We ran r²SCAN+D3(BJ) on I6K2Th [P-31m, No. 162] and found that its hole mass (harmonic mean over directions) is 1.139 m_e. We ran r2SCAN on CdF2H2MgO2 [Pm, No. 6] (remark: doubtful) and found that its hole mass (harmonic mean over directions) is 1.934 m_e. We ran PBEsol on CdCsNaS4Sn [I-4, No. 82] and found that its hole mass (harmonic mean over directions) is 0.953 m_e, its shear modulus (Hill average) is 11.58 GPa, its Young's modulus (Hill average) is 30.46 GPa, its elastic constant C11 is 57.59 GPa and its elastic constant C12 is 28.60 GPa. We ran HSE06 on Mg4O8SiSn [F-43m, No. 216] (remark: doubtful) and found that its hole mass (harmonic mean over directions) is 1.038 m_e. When ClHSTl2 [P4mm, No. 99] is calculated with r²SCAN+SOC, the hole mass (harmonic mean over directions) is 0.371 m_e. When P3Si2Sn [P1, No. 1] is calculated with HISS, the hole mass (harmonic mean over directions) is 0.336 m_e. We ran r2SCAN on Cs2I2OS5 [Cm, No. 8] and found that its hole mass (harmonic mean over directions) is 1.401 m_e, its highest zone-centre vibration of the computed cell is 724.2 cm⁻¹ and its energy of mixing from CsIO3 and CsIS3 in the R3m structure is 30.54 meV/atom. When InGaY2N4 [R3m] is calculated with PBEsol, the hole mass (harmonic mean over directions) is 0.383 m_e, the shear modulus (Hill average) is 34.69 GPa, the Young's modulus (Hill average) is 95.38 GPa, the elastic constant C11 is 193.4 GPa and the elastic constant C12 is 93.94 GPa. We ran AM05 on Pb3SnTe4 [C2/m] (remark: doubtful) and found that its hole mass (harmonic mean over directions) is 0.089 m_e. We ran PBEsol on Be2CdS3SeTe2Zn3 [P1, No. 1] (remark: doubtful) and found that its hole mass (harmonic mean over directions) is 0.496 m_e. We ran optB88-vdW on CsIrSe2 [P63/mmc, No. 194] and found that its hole mass (harmonic mean over directions) is 0.785 m_e, its shear modulus (Hill average) is 31.57 GPa, its Young's modulus (Hill average) is 80.31 GPa, its elastic constant C11 is 118.2 GPa and its elastic constant C12 is 45.90 GPa. When AlCdLiS3 [Cm, No. 8] is calculated with r²SCAN+SOC, the hole mass (harmonic mean over directions) is 1.170 m_e. We ran r2SCAN on Pb4S3SeSnTe [Imm2, No. 44] (remark: doubtful: the cells may differ in a second way, such as a distortion that only some of them made, so their differences needn't come from the stated change) and found that its hole mass (harmonic mean over directions) is 0.139 m_e and its highest zone-centre vibration of the computed cell is 220.1 cm⁻¹. When indium orthophosphate [I41/amd, No. 141] is calculated with TASK, the hole mass (harmonic mean over directions) is 6.242 m_e. When Mg2O4Zr [C2/m, No. 12] is calculated with PBEsol, the hole mass (harmonic mean over directions) is 0.928 m_e, the shear modulus (Hill average) is 59.02 GPa, the Young's modulus (Hill average) is 154.7 GPa, the Poisson's ratio (Hill average) is 0.310 and the longitudinal speed of sound in a polycrystal is 7.549 km/s. When Al4P2AsSb [P3m1] is calculated with r2SCAN, the hole mass (harmonic mean over directions) is 0.289 m_e. When KSe2Ta [P-6m2, No. 187] is calculated with r2SCAN, the hole mass (harmonic mean over directions) is 0.641 m_e. When CsRbZn2As2 [P-3m1] is calculated with r2SCAN, the hole mass (harmonic mean over directions) is 0.129 m_e. We ran r²SCAN+D3(BJ) on AlLaSe2 [P21, No. 4] and found that its hole mass (harmonic mean over directions) is 0.384 m_e. When AsO4Sb [I41/a, No. 88] is calculated with PBEsol, the hole mass (harmonic mean over directions) is 1.019 m_e and the highest zone-centre vibration of the computed cell is 755.6 cm⁻¹. We ran PBEsol on I3K2Rb [P-3m1, No. 164] and found that its hole mass (harmonic mean over directions) is 1.009 m_e, its shear modulus (Hill average) is 5.82 GPa, its Young's modulus (Hill average) is 14.98 GPa, its elastic constant C11 is 19.15 GPa and its elastic constant C12 is 6.46 GPa. We ran AM05 on CdMg4S2Se3 [Imm2] and found that its hole mass (harmonic mean over directions) is 0.634 m_e. We ran N12 on InGaAl2O6 [R3m] (remark: doubtful) and found that its hole mass (harmonic mean over directions) is 1.882 m_e. When ZrTiSn2S2Se6 [Cm] is calculated with MVS, the hole mass (harmonic mean over directions) is 0.656 m_e. We ran r²SCAN+D3(BJ)-ATM on Fr3IO [P63/mmc, No. 194] (remark: doubtful) and found that its hole mass (harmonic mean over directions) is 2.436 m_e. We ran LDA on YSbO2F2 [P-4m2] and found that its hole mass (harmonic mean over directions) is 1.143 m_e. When CdGeIn2O6 [R3, No. 146] is calculated with HSE06 (remark: doubtful), the hole mass (harmonic mean over directions) is 1.897 m_e. When La3NOSSe [Cm, No. 8] is calculated with PBEsol, the hole mass (harmonic mean over directions) is 1.453 m_e, the highest zone-centre vibration of the computed cell is 531.6 cm⁻¹ and the energy of mixing from La3NOS2 and La3NOSe2 in the C2/m structure is 5.667 meV/atom. When Cd5SSeTe3 [R3m, No. 160] is calculated with r2SCAN, the hole mass (harmonic mean over directions) is 0.234 m_e. We ran LDA on NaScCuAgCl6 [R3] (remark: doubtful) and found that its hole mass (harmonic mean over directions) is 3.552 m_e. We ran r2SCAN on RbNaZn2As2 [P-3m1] and found that its hole mass (harmonic mean over directions) is 0.141 m_e. We ran v2-sregTM on Ca2MgSe3 [Immm, No. 71] and found that its hole mass (harmonic mean over directions) is 0.428 m_e.